DFT results

| formula | symmetry | case | theory | remark | result |
|---|---|---|---|---|---|
| Na3Ba3SbBi2 | P31m | barium-site rubidium, 1 out of 9 | r2SCAN+rVV10 | - | ΔE_sub 1.9 eV |
| Zr2Sn2S7Se | Pm | neutral zirconium self-interstitial, 24 atoms/cell | B3LYP | - | calculated largest eigenvalue gap in the neighborhood of the Fermi level 0.474 eV; calculated energy gap between occupied and unoccupied states 0.099 eV |
| Co11PbSi4 (cobalt lead silicide) | Pm-3m | - | DFT-LDA | - | heat of formation -0.1 eV per atom |
| SrCF | C2/m | - | hybrid DFT (HSE06) | - | calculated minimum direct band gap 5.211 eV |
| PbTi2O5 (lead titanium oxide) | Pmmn | (100) slab, 3.7 Å thick film | WC | - | conduction band minimum below the vacuum level 2.6 eV |
| Ba3ZrTi2O9 (barium zirconium titanium oxide) | Amm2 | oxygen-site fluorine (next to 1 Ti), 1 out of 18 | N12-SX | - | calculated largest eigenvalue gap in the neighborhood of the Fermi level 3.411 eV; calculated energy gap between occupied and unoccupied states 0.000 eV |
| Ta4CoAl intermetallic | P4/mcc | - | MACE-MPA-0 (machine-learned potential) | without LO-TO splitting | highest Γ-point phonon frequency 444 cm⁻¹ |
| Ti2HfMoC4 (titanium hafnium molybdenum carbide) | C2/m | - | PET-OMAD-S (machine-learned potential) | - | minimum optical phonon frequency ω_min at the Γ point (imaginary modes negative) 145.9 cm⁻¹ |